DFT results

[PBE0-D3(BJ)] gas-phase reaction Ti(C5Me5)(OMe)3 + H2 → TiH(OMe)3 + C5Me5H (remark: not checked against measurements): single-step enthalpy barrier at 298 K from separated reactants = 211.0 kJ mol⁻¹, ΔS‡ (298 K, 1 bar), one step, relative to separated reactants = -134 J/(mol K)
[G0W0@r2SCAN + r2SCAN relaxation energies] rhombohedral AlF3, W-for-Al substitution (WAl) (remark: spin-orbit coupling matters here, and is left out; less sure for a partly filled d or f shell; an unsure finite-size correction; the carriers may be the host's own; a charge may not be stable; the host's gap may be too narrow; not converged with the cell's size; not checked against measurements): charge-state transition level (+3/+2) referenced to the VBM = 3.05 eV
[scalar-relativistic CCSD(T)] Ga + Rh system (two neutral atoms in free space), lowest-lying state found, measured from the free-atom dissociation limit (remark: not checked against measurements): V(r = 1.4 Å) = 20.41 eV, V(r = 1.5 Å) = 11.23 eV, V(r = 1.6 Å) = 5.455 eV, V(r = 1.8 Å) = -0.356 eV, V(r = 2 Å) = -2.347 eV
[ωB97M-V/SMD//B3LYP-D4 with no outer waters] [Pb(C2H3N3)(H2O)5]²⁺ in aqueous solution, distorted pentagonal pyramidal, singlet, ligand bound by 1 ring N, protonated at ring N; ligand, in any protonation state: 1,2,4-triazole: WBI(Pb–N_ring) = 0.38, lowest Pb–OH2 Wiberg bond index = 0.17, highest WBI among the Pb–H2O bonds = 0.19
[PBEsol + Boltzmann transport with a constant mean free path] NiAsSe (No. 198), at the r2SCAN equilibrium geometry (remark: not checked against measurements): transverse orbital magnetoresistance Δρ/ρ at Bλ = 100 T nm (averaged over three axes) = 1.2 %, transverse orbital magnetoresistance Δρ/ρ at Bλ = 1000 T nm (averaged over three axes) = 41 %, orbital Δρ/ρ (B ∥ I, three-axis average, Bℓ = 100 T nm) = 0.61 %, orbital Δρ/ρ (B ∥ I, three-axis average, Bℓ = 1000 T nm) = 22 %
[ωB97M-V//ωB97X-D3(BJ)] the gas-phase dissociative electron attachment e⁻ + RuCpH → RuH⁻ + Cp (remark: not checked against measurements; spin-contaminated): thermochemical threshold at 0 K = 3.09 eV
[B3LYP-D4/C-PCM with no outer waters] [Pb(OH)2(H2O)2] (solvent: water), distorted seesaw, singlet: Pb–OH bond length = 2.248 angstrom, shortest Pb–OH2 bond length = 2.726 angstrom, maximum Pb–O distance to coordinated water = 2.742 angstrom
[r2SCAN] bcc W(110)/C (12.3 atoms/nm²)/bcc W(110) interface, bottom layer named first, in-plane close-packed directions parallel (remark: an idealized interface): Bader net charge per nm² of interface, C = -18.1 e/nm²
[LDA] layered hexagonal phase of GaN with an indium cation fraction of 50%, constrained to stay flat, stress-free, Ga24In24N48 SQS supercell, one configuration (remark: not checked against measurements): relative energy with respect to the wurtzite phase = 379.1 meV per formula unit
[LAK on r2SCAN geometries] low-density amorphous structure of InGaZnO4 at 5.24 grams per cubic centimetre, O atom (bonded to 2 In and 2 Zn; 3.04 Å from the defect) at interstitial H (charge -1; as H on metal; nearest metals Ga at 1.6 Å, In at 2.7 Å, Ga at 2.7 Å, Ga at 2.9 Å and Zn at 2.9 Å) (remark: such values missed their lab check; a learned potential made the glass; usually not the lowest form at this charge): NQCC C_Q for ¹⁷O = 3.60 MHz
[scalar-relativistic LDA] As + Cs system (two neutral atoms in free space), lowest-lying state found, unrestricted orbitals (remark: unlike r2SCAN's): number of spin-up minus spin-down electrons with the atoms 0.3 Å apart = 0.00, number of spin-up minus spin-down electrons with the atoms 0.45 Å apart = 2
[r2SCAN] amorphous InGaZnO_x (In/Ga/Zn molar ratio 2/1/3), metal with the most spin at an O vacancy holding one H (charge 0; with one electron trapped on metals) (remark: not checked against measurements; a learned potential made the glass; this method's Ga and In couplings were 30 to 70% too small in two measured radicals; the isotropic part lacks core polarization; such forms are almost never the stable ones; most sites may ionize in a larger cell): isotropic ¹¹⁵In hyperfine coupling (mean over 4 sites where that is In) = 2929 MHz, minimum isotropic ¹¹⁵In hyperfine coupling constant among 4 sites where that atom is In = 1632 MHz, ¹¹⁵In isotropic hyperfine parameter a_iso (upper end of the range over 4 sites where that metal is In) = 5056 MHz, scatter (1σ) of the isotropic ¹¹⁵In hyperfine coupling (over 4 sites where that is In) = 1508 MHz